Simulation summary

Q: What does RPBE-D3//r²SCAN+rVV10 give for CO on the 2×1 Si(100) surface, each dimer half OH- and half H-terminated, with the OH ends all on one side of the row (coverage 0.85 per nm², reacted: its C on 2 Si, inserted into a surface bond, and in the surface 1 Si-Si bond opened) (remark: not checked against measurements; other products may be lower)?
A: The reactive adsorption energy from the gas (negative if exothermic) is -0.32 eV.

Task: estimate the rev-vdW-DF2//r²SCAN+rVV10 result for hexafluorobutadiene adsorbed on dried amorphous SiO2, with strained, exposed Si and 1.4 free OH per nm² (coverage 0.69 per nm², reacted: 1 of its C on 1 O, 1 of its C on 1 Si, inserted into a surface bond, and in the surface 1 Si-O bond opened) (remark: the same calculation in r2SCAN+rVV10 missed its lab check; one small patch, and a learned potential made the glass; the surface is metastable, as it has a lower form; other products may be lower).
Answer: reactive adsorption energy from the gas (negative if exothermic) -1.74 eV